compound, symmetry, system, method, remark, result, lab value
SSe₂TeW₂, P3m1, "substitutional P on the Se site (P_Se) (site 2 of 2), 5.56% P", r2SCAN0, -, net spin moment of the cell 1 μB; largest spin moment on one atom 0.111 μB, -
Co2Pd, P-3m1, "(11-20) surface, 5.3 Å film", MACE-MPA-0 (machine-learned potential), -, surface energy 1.8 J/m2, -
PtHg4, Im-3m, -, DFT-PBE, -, density of states within about 0.4 eV of the Fermi level 0.089 states/eV per atom, -
AlInNSb(11-20) slab, P3m1, 9.7 Å film, r2SCAN+D3(BJ), -, work function 4.5 eV, -
BiLi₂NbO₆, R-3, -, MACE-MPA-0 (machine-learned potential), -, volume 12 Å³/atom, -
N₂TaW, P-6m2, "neutral W vacancy (V_W), 36-atom cell", rev-vdW-DF2, -, density of states within about 0.4 eV of the Fermi level 0.189 states/eV per atom, -
As₂LuNi₄, P4₂/mnm, -, DFT-PBEsol, -, volume 13 Å³/atom, -
ordered In₀.₅Ga₀.₅, Pm-3m, "substitutional Al on the Ga site (Al_Ga), 1 in 16", DFT (LDA), doubtful: it includes the strain energy of another functional's geometry, substitution energy 0.3 eV, -
α-MgCl2, R-3m, "neutral Cl vacancy, 36-atom cell", PBE+D3(BJ), -, net spin moment of the cell 1.001 μB; largest spin moment on one atom 0.034 μB, -
N₅Sc₄Y, R-3m, "substitutional Si on the N site (Si_N) (site 1 of 3), 1 in 15", DFT-PBEsol, -, substitution energy 6.5 eV, -
CuIn₂LiTe₄, I-4, "neutral antisite Li on the Cu sublattice (Li_Cu), under +2% of biaxial strain in the (001) plane, 32-atom cell", PBE+D4, -, computed widest gap near the Fermi level 0.678 eV; computed gap between filled and empty levels 0.678 eV, -
Al₂CaGa₂O₇, P-1, -, MACE-MPA-0+D3(BJ) (machine-learned potential), -, volume 13 Å³/atom, -
RbLiO, P63/mmc, "(11-20) surface, 6.8 Å film", PBE+D3(BJ), -, ionization energy 2.0 eV, -
NaCl-type barium telluride(110) slab, -, 10.0 Å film, PBE+D3, -, electron affinity 1.9 eV, "BaTe (cubic, Fm-3m): electron affinity 1.43 eV (298 K)"
In3GaSe2S2, P3m1, "neutral In vacancy (next to 1 In and 3 Se), 32-atom cell", PBE+D3(BJ), doubtful, net spin moment of the cell 0.498 μB; largest spin moment on one atom 0.032 μB, -
B₁₂C₂Ge, Cm, "substitutional Hg on the B site (Hg_B) (site 2 of 8), 1 in 24", DFT-PBEsol, -, lattice constant a 9.327 Å; lattice constant b 5.794 Å; lattice constant c 5.617 Å; mean distance from the doped site to its 6 nearest neighbours 2.303 Å; change in volume per atom 5.648 %, -
O₄PTa, Cmmm, -, DFT-PBE, -, volume 10 Å³/atom, -
AlGaIn₂P₄(010) slab, Cm, 10.0 Å film, DFT-PBE, -, ionization energy 5.3 eV, -
CdMg₂O₃, R3, -, mBJ, -, mean electron effective mass 0.42 m_e, -
C₂NbSi(11-20) slab, R3m, 9.6 Å film, DFT-PBEsol, -, mean distance to the nearest neighbour 1.907 Å; distance between the film's outermost nuclei 8.126 Å; shortest distance between two atoms 1.811 Å, -
α-cristobalite gallium phosphate(110) slab, -, 4.8 Å film, DFT-PBE, -, ionization energy 8.1 eV, -
Heusler AlNbRu₂, -, "substitutional Zn on the Al site (Zn_Al), 1 in 8", optB88-vdW, doubtful: it includes the strain energy of another functional's geometry, substitution energy 1.4 eV, -
MoS₃Se₂TeW₂, -, ultrathin sheet, revTPSS, doubtful, mean electron effective mass 0.64 m_e, -
S₄TaW, C2/m, "ultrathin sheet, 2 layers", PBE+rVV10L, -, density of states within about 0.2 eV of the Fermi level 0.440 states/eV per atom, -